Computed values

ScMg4 (I4/m) / DFT-r2SCAN / volume-normalised absorption cross-section of a small spherical particle in water over 400–700 nm 14 μm²/μm³ / volume-normalised absorption cross-section of a small spherical particle in water over 700–1350 nm 5.0 μm²/μm³
MgIn8Ga6 (R-3) / DFT-r2SCAN / volume-normalised absorption cross-section of a small spherical particle in water over 400–700 nm 7.6 μm²/μm³ / volume-normalised absorption cross-section of a small spherical particle in water over 700–1350 nm 2.1 μm²/μm³
Co8Zn (I4/mmm) / DFT-r2SCAN / volume-normalised absorption cross-section of a small spherical particle in water over 400–700 nm 16 μm²/μm³ / volume-normalised absorption cross-section of a small spherical particle in water over 700–1350 nm 3.7 μm²/μm³
NbNi4Ge2 (P4_2/mnm) / DFT-r2SCAN / volume-normalised absorption cross-section of a small spherical particle in water over 400–700 nm 17 μm²/μm³ / volume-normalised absorption cross-section of a small spherical particle in water over 700–1350 nm 5.1 μm²/μm³
LaMg4Zn (P-62m) / DFT-r2SCAN / volume-normalised absorption cross-section of a small spherical particle in water over 400–700 nm 19 μm²/μm³ / volume-normalised absorption cross-section of a small spherical particle in water over 700–1350 nm 4.0 μm²/μm³
VMnSi4 (C2/m) / DFT-r2SCAN / volume-normalised absorption cross-section of a small spherical particle in water over 400–700 nm 5.4 μm²/μm³ / volume-normalised absorption cross-section of a small spherical particle in water over 700–1350 nm 3.5 μm²/μm³
HfNiAs (Pnma) / DFT-r2SCAN / volume-normalised absorption cross-section of a small spherical particle in water over 400–700 nm 13 μm²/μm³ / volume-normalised absorption cross-section of a small spherical particle in water over 700–1350 nm 5.1 μm²/μm³
Sc2Mg (I4/mmm) / DFT-r2SCAN / volume-normalised absorption cross-section of a small spherical particle in water over 400–700 nm 24 μm²/μm³ / volume-normalised absorption cross-section of a small spherical particle in water over 700–1350 nm 6.1 μm²/μm³